Computed values

first transition state in the aqueous oxidation of the Si-Ge bond of Si(SiH3)2(OH)-GeH3 (a cluster model of SiGe) by HO2⁻, 3 further explicit waters, etchant at 1 mol/L, multistep oxidation; at this point: Si-O forms by B3LYP-D4/C-PCM -> Si(central)–Ge(leaving) bond length 2.435 angstrom, absolute value of the imaginary frequency 90 cm^-1, Si···O distance for the bond being formed 2.358 angstrom, entering group–reaction centre–leaving group angle 176 °
beta-Si3N4 (space group P63/m), C on Si's site next to interstitial O, in its lowest form at each charge by r2SCAN (remark: not checked against measurements) -> minimum eigenvalue of the elastic dipole tensor P(q = -2), electron chemical potential at the VBM (positive for a defect that expands the host) -3.1 eV, elastic dipole P_mid (intermediate eigenvalue, positive for outward expansion of the crystal), charge -2, E_F = VBM 7.5 eV, largest principal value of the elastic dipole tensor in charge state -2 with the Fermi level at the VBM (positive for lattice expansion) 11.0 eV
a free-standing (-111) film of 5 cation layers cut from monoclinic (P21/c) HfO2, 1×2 cell, bare by PBEsol on r²SCAN+rVV10 geometries (remark: not checked against measurements) -> specific surface energy (mean of both faces) 1.2 J m⁻², E_rel (reference: bulk monoclinic P21/c) 320.3 meV per cation, absolute difference in E_vac between the top and bottom surfaces 0.00 eV
clean Ru(0001) surface, reaction [C5H9O2]* + Ru(tmm)(CO)3 → [C5H9O2]Ru(tmm)(CO)2* + CO (Ru(tmm)(CO)3 = tricarbonyl(trimethylenemethane)ruthenium) at a full inhibitor layer of pivalic acid (bound by tBuCOOH → C5H9O2* + ½ H2; 3.8 per nm²), 1.57 nm² slab cell, gas phase at 10 Pa by transition-state theory on rev-vdW-DF2//r²SCAN+rVV10 (remark: not checked against measurements; from a constrained structure, not a true saddle; the final products' energy is unknown; with estimated vibrations) -> log10 of the net rate per site in s⁻¹ at 150 °C, for this reaction in the absence of competing ones -38.2, log10 of the net rate per site in s⁻¹ at 250 °C, for this reaction in the absence of competing ones -31.1, log10 of the net rate per site in s⁻¹ at 350 °C, for this reaction in the absence of competing ones -26.3
the gas-phase dissociation CF3C≡CH → CF3 + C2H, parent molecule: 3,3,3-trifluoropropyne by B2GP-PLYP-D3(BJ)//ωB97X-D3(BJ) (remark: not checked against measurements) -> D_0 5.39 eV
V_O in a-In-Ga-Zn-O (In:Ga:Zn = 2:1:1), average of all samples by HSE06 + transition-state theory with r²SCAN prefactors (remark: a learned potential made the glass; not checked against measurements) -> lg(D / cm² s⁻¹) at 100 °C for q = +2 -18.9, lg(D / cm² s⁻¹) at 200 °C for q = +2 -15.2, lg(D / cm² s⁻¹) at 300 °C for q = +2 -12.9, lg(D / cm² s⁻¹) at 400 °C for q = +2 -11.2
substitutional N at the O site in a-InGaZnO with In:Ga:Zn = 1:3:2, O site, original bond lengths 1.82 Å (Ga) and 1.99, 2.00, 2.02 Å (Zn), Fermi energy at the CBM, relative to ½N2 and ½O2 by HSE06 (relaxed in HSE06) (remark: a learned potential made the glass; not checked against measurements, and a related check on crystals missed; one site in one model) -> energy required to form the defect in charge state +1 6.11 eV, energy required to form the defect in charge state 0 5.00 eV, energy required to form the defect in charge state -1 3.58 eV
gas-phase reaction MgEt2 → MgHEt + C2H4 by r²SCAN-D4//PBE0-D3(BJ) (remark: not checked against measurements) -> enthalpy of activation at 298 K (one step) 114.6 kJ mol⁻¹
α-quartz SiO2(0001) with 9.7 F per nm², recoil ejection of O from the surface, O knocked outward at 0° to the surface normal, starting 1.87 Å below the highest atom, 2 O-Si bonds to the substrate, 1.44 nm² supercell at 0 K by r²SCAN molecular dynamics (remark: not checked against measurements; from the kinematics of one elastic head-on hit from behind, so not a sputtering threshold) -> min. He ion impact energy for threshold recoil 19.2 eV, min. Ne ion impact energy for threshold recoil 12.5 eV, min. Ar ion impact energy for threshold recoil 15.0 eV, min. Kr ion impact energy for threshold recoil 22.8 eV, min. Xe ion impact energy for threshold recoil 31.7 eV, minimum electron kinetic energy needed to reach the recoil threshold 82.9 keV
splitting of surface-bound SiCl3N(CH3)2 into surface-bound SiCl2N(CH3)2 and one chlorine adatom on the silicon/titanium-terminated (131) face of C54 TiSi2 (a-axis shortest, c-axis longest) by optB88-vdW//rev-vdW-DF2 (remark: the same calculation in rev-vdW-DF2 missed its lab check) -> energy barrier for the surface reaction from the adsorbed initial state 0.18 eV, TS energy vs. gas-phase reactant -1.13 eV
V_O near the a-SiO2/a-InGaZnO4 interface, 5.9 Å into the amorphous SiO2 from interface 2, total charge 0, reaction: Si-Si + H2O → Si-OH + H-Si by HISS (remark: one path at one site in one model; not checked against measurements) -> E_IS − E(site⁰) − E(H2O, gas) -0.17 eV, apparent activation energy relative to the separated neutral site and gas-phase H2O 1.92 eV, FS energy referenced to the separated reactants, neutral site and gas-phase H2O -0.16 eV
monoclinic InGaZnO4 (space group P2/m), gallium vacancy (V_Ga), ordered cations, spin moment of 0 μB in the -1 charge state and 1 μB in the -2 charge state, with the -1 state in a metastable geometry by HSE06 (remark: one charge is never the lowest (negative U); the same atoms are lower as another defect; a lower electronic state was found; such values missed their lab check) -> Franck–Condon relaxation energy in charge state -1 after a vertical transition from charge state -2 0.71 eV, Huang–Rhys factor in charge state -1, starting from the geometry of charge state -2 23, effective phonon energy ħΩ in charge state -1, along the -1/-2 configuration coordinate 23 meV, Franck–Condon relaxation energy in charge state -2 after a vertical transition from charge state -1 0.74 eV, Huang–Rhys factor in charge state -2, starting from the geometry of charge state -1 21, effective phonon energy ħΩ in charge state -2, along the -1/-2 configuration coordinate 27 meV
the gas-phase ligand exchange WOF4 + AlH(CH3)2 → WH(O)F3 + Al(CH3)2F by PBE0-D3(BJ)//ωB97X-D3(BJ) (remark: not checked against measurements) -> enthalpy change of the reaction at 298 K -60.5 kJ mol⁻¹
zinc-blende SiC, scandium-on-carbon substitution (Sc_C), 1×10²⁰ cm⁻³ defects in the +3 charge state, Sc displaced on relaxation into an interstitial–vacancy-like pair, without phonon–carrier scattering by r²SCAN + T-matrix and Boltzmann transport (remark: this method missed its lab check on dopants that give free carriers; rough, as an atom is too loosely held to be harmonic) -> mean rate of pure mass-difference scattering of phonons by defects at 2 THz 0.097 ns⁻¹, mean rate of pure mass-difference scattering of phonons by defects at 3 THz 0.57 ns⁻¹, mean rate of pure mass-difference scattering of phonons by defects at 4 THz 2.3 ns⁻¹, mean rate of pure mass-difference scattering of phonons by defects at 6 THz 23 ns⁻¹, mean rate of pure mass-difference scattering of phonons by defects at 8 THz 90 ns⁻¹, mean rate of pure mass-difference scattering of phonons by defects at 12 THz 34 ns⁻¹
SiGe:In (F-43m, N_In = 7.3×10²⁰ cm⁻³, 3.12% of Si sites), ordered alloy supercell, periodic charge-neutral doping, pristine r2SCAN lattice constants, SOC not included by LAK on r²SCAN geometries (remark: not checked against measurements) -> hole–dopant scattering potential (rms matrix element × cell volume) for states 0.57 Å⁻¹ apart and 0.34 eV from the band edge 130 eV Å³
COOH on Rh(211) by rev-vdW-DF2 -> net atoms-in-molecules (AIM) charge of the adsorbate -0.26 e, ΔΦ upon adsorption (1 adsorbate per 1.07 nm²) 0.18 eV, highest harmonic vibrational frequency of the adsorbate 3567 cm^-1